| compound | system | method | remark | quadrupole coupling C_Q of ¹⁷O [MHz] |
|---|---|---|---|---|
| InGaZnO4 quenched into the amorphous state at 3 K ps⁻¹ | O atom (bonded to 1 In and 2 Ga; 3.98 Å from the defect) at an O vacancy (charge +2; the missing O was bonded to 2 In and 2 Ga; nearest metals Ga at 2.0 Å, Ga at 2.3 Å, In at 2.5 Å, In at 2.5 Å and Ga at 3.0 Å) | HSE06 on r2SCAN geometries | such values missed their lab check; a learned potential made the glass | 5.39 |